Relaxed structures from a DFT study of the gas-phase abstraction Rh(EtCp)(CO)2 + O → Rh(cyclo[C(CHCH3)CHCHCHCH])(CO)2 + OH

They can include metastable forms and fragments. Learned potentials proposed many of the starting structures.

The products' complex (9 C, 9 H, 3 O and 1 Rh atoms, triplet), relaxed in ωB97X-D3(BJ):
22
pbc="F F F"
Rh -0.238 -0.8 -1.001
C 1.634 1.178 2.023
H 0.996 1.252 2.922
H 1.868 0.105 1.885
H 2.565 1.729 2.219
C 0.933 1.688 0.809
H 1.402 2.452 0.18
H 1.011 -2.758 0.419
C -0.273 1.101 0.349
C -0.953 1.386 -0.922
H -0.634 2.136 -1.646
C -2.07 0.553 -1.023
H -2.789 0.528 -1.841
C -2.084 -0.308 0.152
H -2.848 -1.053 0.372
C -1.061 0.115 1.036
H -0.786 -0.369 1.969
C -0.768 -2.37 -1.908
O -1.104 -3.312 -2.454
C 1.522 -0.733 -1.817
O 2.574 -0.721 -2.239
O 1.104 -1.802 0.516
